* Mg2GeSiO6 [R3], V_Mg^0 center (site 1 of 2), 40 atoms/cell: DFT (PBE) net spin moment of the cell 2 μB, largest spin moment on one atom 0.209 μB